Computed values

With PBEsol (partly with r2SCAN force constants) + T-matrix and Boltzmann transport, we obtain for a carbon substitutional on silicon (C_Si) in β-Si3N4 (neutral, 1e20 defects/cm³, averaged over directions) (remark: the same calculation in r2SCAN missed its lab check; this method makes the pure crystal's conductivity far too high) a κ_lat at 300 K with the defects modeled as pure mass disorder of 148 W/(m·K) and a LTC at 300 K with the defect modelled solely by changes in interatomic force constants of 131 W/(m·K).
Calculations on an In atom (neighbours O at 2.07, 2.10, 2.12 and 2.17 Å; nearest metal Ga at 2.99 Å; 2.06 Å from the defect) with the most spin in its sphere at an O vacancy (charge +1; the missing O was bonded to 3 In and 1 Ga; nearest metals In at 2.1 Å, In at 2.2 Å, In at 2.5 Å, Ga at 3.2 Å and Ga at 3.2 Å) in amorphous In-Ga oxide (In:Ga = 1:1) with HSE06 on r2SCAN geometries (remark: not checked against measurements; a learned potential made the glass; this method's Ga and In couplings were 30 to 70% too small in two measured radicals; the isotropic part lacks core polarization; this form is never the stable one in HSE06) yield a ¹¹⁵In isotropic hyperfine coupling constant of 2218 MHz, a ¹¹⁵In A-tensor principal value (smallest by absolute value) of 2150 MHz, an A_mid(¹¹⁵In) (hyperfine principal value of intermediate magnitude) of 2156 MHz and a principal ¹¹⁵In hyperfine coupling constant of greatest magnitude of 2349 MHz.
Calculations on an N atom (bonded to 2 C and Si, and to Al of the surface; one of 2 alike) of intact adsorbed SiH(NMe2)3 on clean NiAl(110) slab (coverage 1.08 per nm²) with RPBE ΔSCF on r2SCAN+rVV10 geometries (remark: its lab check passed, but had no case like this; at best metastable, as a reacted form is lower; the hole is probably overscreened in this small cell) yield a N 1s core-level binding energy relative to EF (calibrated against one experimental peak) of 399.89 eV.
With r2SCAN, we obtain for an O atom (bonded to 2 In and 1 Zn at 1.96 to 2.34 Å) in amorphous In-Ga-Zn oxide (In:Ga:Zn = 3:1:2) (defect-free, quenched sample 3) (remark: such values missed their lab check; a learned potential made the glass; the sign means little, as η is near 1) a ¹⁷O QCC (C_Q) of -4.73 MHz and an EFG asymmetry parameter η of 0.90.
With r2SCAN ΔSCF on r2SCAN+rVV10 geometries, we obtain for a Cl atom (bonded to Ir of the surface) of reacted Cl2 (split into 2 × Cl (on Ir)) on Ir(111) with one fcc-bound O atom per four top-layer Ir atoms (2×2 periodicity) (coverage 0.98 per nm²) (remark: other products may be lower) a Cl 2p3/2 core-level binding energy relative to EF (calibrated against one experimental peak) of 196.81 eV.
Calculations on the gas-phase reaction HN(CH3)2 + SiH(OSiH3)3 → H2 + Si(OSiH3)3(N(CH3)2) (second reactant: a molecular model of a hydride; surface modeled: silica) with ωB97M-V//ωB97X-D3(BJ) (remark: not checked against measurements) yield a ΔHr(T = 298 K) of -68.4 kJ/mol, a ΔGr at 1 bar and 100 °C of -52.8 kJ/mol, a ΔGr at 1 bar and 200 °C of -48.5 kJ/mol, a ΔGr at 1 bar and 300 °C of -44.5 kJ/mol and a ΔGr at 1 bar and 400 °C of -40.7 kJ/mol.
Calculations on the reaction Cl* + SiMe3(NMe2) → NMe2* + SiMe3Cl (SiMe3(NMe2) = (dimethylamino)trimethylsilane) on Si(100)-(2×1):Cl with one Cl per dimer atom (1.18 nm² cell) with optB88-vdW//r2SCAN+rVV10 (remark: not checked against measurements) yield a reaction energy from the separated reactants to the adsorbed products of -0.69 eV, a reaction energy including product desorption, relative to the separated reactants of -0.30 eV and a gaseous product desorption energy of 0.38 eV.
With r2SCAN-D4//ωB97X-D3(BJ), we obtain for the gas-phase ion-pair formation e⁻ + SiF3(OCH2CF3) → SiF2(OCH2CF3)⁺ (rearranged) + F⁻ + e⁻ (remark: not checked against measurements) a thermochemical onset at 0 K of 10.13 eV.